DFT results

Rb2Pd5O10 in C2/m, no spin
functional: DFT-r2SCAN
density ρ: 4.94 g cm⁻³
atomization energy per atom: 3.69 eV/atom

GdCu in Pm-3m
functional: DFT-PBE
density ρ: 8.46 g cm⁻³
energy relative to competing phases: 15 meV per atom
atomization energy per atom: 3.83 eV/atom
electronic DOS g(EF): 0.62 per eV per atom

Li2HfV2O5 in C2/c
functional: DFT-r2SCAN
density ρ: 6.49 g cm⁻³
energy relative to competing phases: 39 meV per atom
atomization energy per atom: 6.01 eV/atom

Ca2BaF6 in I4/mmm
functional: DFT-r2SCAN
density ρ: 3.98 g cm⁻³
energy relative to competing phases: 53 meV per atom
atomization energy per atom: 5.43 eV/atom

NaInTe2 in I4/mcm
functional: DFT-r2SCAN
density ρ: 5.13 g cm⁻³
energy relative to competing phases: 7 meV per atom
atomization energy per atom: 2.75 eV/atom

Cs2CaScBr6 in P-6m2
functional: r2SCAN+rVV10
density ρ: 4.04 g cm⁻³
energy relative to competing phases: 18 meV per atom
atomization energy per atom: 3.77 eV/atom

FeNaF4 in C2/c
functional: r2SCAN+U
density ρ: 3.43 g cm⁻³
experiment: FeNaF4 (NaNbO2F2 type, P21/c): density 3.28 g/cm³ (single crystal, measured density)

NiCuNaF6 in P21
functional: r2SCAN+U
density ρ: 4.06 g cm⁻³

ZrSe3 in P21/m
functional: DFT-PBE
density ρ: 5.13 g cm⁻³
energy relative to competing phases: -32 meV per atom
atomization energy per atom: 4.59 eV/atom

Sr4SiI4 in C2/m
functional: r2SCAN+rVV10
density ρ: 4.01 g cm⁻³
energy relative to competing phases: 39 meV per atom
atomization energy per atom: 3.52 eV/atom

HBO2 in Cc
functional: DFT-r2SCAN
density ρ: 2.64 g cm⁻³
atomization energy per atom: 5.46 eV/atom
experiment: HBO2 (cubic, P-43n): density 2.486 g/cm³ (298 K)

TcTi2Si in Fm-3m
functional: DFT-r2SCAN
density ρ: 6.36 g cm⁻³
energy relative to competing phases: 206 meV per atom
atomization energy per atom: 5.62 eV/atom
electronic DOS g(EF): 0.90 per eV per atom